First-principles data

transition-state theory on PBEsol with r²SCAN+rVV10's prefactor predicts that a single Au adatom on Cu(110) under 1.5% of biaxial compression (remark: not checked against measurements) has a hopping rate per path in the second easiest direction at 25 °C of 6.8e-07 s⁻¹, a hopping rate per path in the second easiest direction at 100 °C of 0.0036 s⁻¹, a hopping rate per path in the second easiest direction at 250 °C of 63 s⁻¹ and a hopping rate per path in the second easiest direction at 400 °C of 14000 s⁻¹.
transition-state theory on rev-vdW-DF2 with r²SCAN+rVV10's prefactor gives a single Ag adatom on bare wurtzite ZnO(10-10) (remark: the same calculation in r2SCAN+rVV10 missed its lab check on barriers) a hopping rate per path in the second easiest direction at 25 °C of 5.7e+06 s⁻¹, a hopping rate per path in the second easiest direction at 100 °C of 6.9e+07 s⁻¹, a hopping rate per path in the second easiest direction at 250 °C of 1.2e+09 s⁻¹ and a hopping rate per path in the second easiest direction at 400 °C of 5.9e+09 s⁻¹.
transition-state theory on PBEsol with r²SCAN+rVV10's prefactor gives a P adatom on Mo(211) (remark: the same calculation in r2SCAN+rVV10 missed its lab check on barriers) a hopping rate per path in the second easiest direction at 25 °C of 2.6e-12 s⁻¹, a hopping rate per path in the second easiest direction at 100 °C of 1.8e-07 s⁻¹, a hopping rate per path in the second easiest direction at 250 °C of 0.062 s⁻¹ and a hopping rate per path in the second easiest direction at 400 °C of 72 s⁻¹.